Crystal, Space group, Case, Functional, Remark, Energy of substitution [eV]
AgCu₄Sn intermetallic, "F4̄3m, No. 216", "Cd_Sn defect, 1 out of 4", SOGGA, -, 0.47
Ba₂PtZn₂ intermetallic, "C2/m, No. 12", "Ni_Pt defect, 1 out of 6", HSE, -, 1.97
benitoite-type BaO₉Si₄, -, "Sb_Si defect (6-fold site), 1 out of 8", PBEsol+D3(BJ), doubtful: it includes the strain energy of another functional's geometry, 5.56
Be₂SeTe, "I4̄2d, No. 122", "S_Se defect, 1 out of 16", r2SCAN+rVV10, doubtful: it includes the strain energy of another functional's geometry, -0.50
BiGeLiTe₃, "P3m1, No. 156", "Sb_Bi defect, 1 out of 4", HSE, doubtful: it includes the strain energy of another functional's geometry, 0.35
A15 GeV₃, -, "As_V defect, 1 out of 24", HSE, -, -0.06
Cd3PCl3, Pm, "Li substituting for Cd (site 2 of 3), 1 in 12", HSE, doubtful: it includes the strain energy of another functional's geometry, -0.23
MnCo₂Sn intermetallic, "Fm3̄m, No. 225", "Ge_Co defect, 1 out of 16", GGA-PBEsol, -, 1.88
Ba₂CaAl₂P₄ (barium calcium aluminum phosphide), "P1̄, No. 2", "Sc_Ca defect, 1 out of 4", GGA-PBEsol, -, -0.06
Ga₂In₃PSb₄, "R3m, No. 160", "Ge_Sb defect (site 2 of 4), 1 out of 16", r²SCAN, -, 0.61
InS (indium sulfide), "Pnnm, No. 58", "Ge_S defect, 1 out of 16", MS1, doubtful: it includes the strain energy of another functional's geometry, 2.40
Ta₄Cr₂C₃ (tantalum chromium carbide), "P3m1, No. 156", "Hf_Ta defect (site 4 of 4), 1 out of 16", GGA-PBEsol, -, 0.23
In₃GaSe₄ (indium gallium selenide), "P6̄m2, No. 187", "P_Se defect (site 1 of 4), 1 out of 24", r2SCAN+D3(BJ), -, 1.49
AgIn₃Sb₂Te₂, "P4̄m2, No. 115", "Al_In defect (next to 2 Sb and 2 Te), 1 out of 12", PET-OMat-S (machine-learned potential), -, -0.09
Pt2Ni3CuAl6, Cm, "Ag substituting for Pt (next to 8 Al, 1 Cu, 4 Ni and 1 Pt), 1 in 6", SevenNet-0 (machine-learned potential), -, 2.05
Hf₃S₂Se₆Ti, "P3m1, No. 156", "Bi_Se defect (site 4 of 6), 1 out of 18", DFT-LDA, doubtful: it includes the strain energy of another functional's geometry, 2.55